Simulation summary

Compound  Symmetry  System  Functional  Average outward movement of the atoms coordinating the defect site [Å]  Largest host-atom relaxation distance [Å]
Ca₂AuCu₃Ge₄  P-4m2  neutral Cu antisite on the Ge site (site 3 of 3), 30-atom simulation cell  r²SCAN  0.029  0.076
La2Ir3PdSi4  P-4m2  neutral Si vacancy (site 1 of 3), 30-atom cell  r²SCAN  -0.018  0.039
MgGa₃  Pm-3m  neutral Mg vacancy, 32-atom simulation cell  r²SCAN  -0.098  0.098
TaNb₁₄Rh  P4/mmm  neutral Nb vacancy (site 5 of 5), 32-atom simulation cell  r²SCAN  -0.097  0.150
SnGe  Cm  neutral Ge vacancy (next to 2 Ge and 2 Sn), 36-atom simulation cell  r²SCAN  -0.504  2.112
TaIrSi  Pnma  neutral Ir antisite on the Si site, 24-atom simulation cell  r²SCAN  0.019  0.143
Mn₅FeGe₃  P6₃/mcm  neutral Ge vacancy, 36-atom simulation cell  r²SCAN  -0.172  1.218
HfZrAu₂  P4mm  neutral Au vacancy (next to 8 Au, 2 Hf and 4 Zr), 32-atom simulation cell  r²SCAN  -0.028  0.053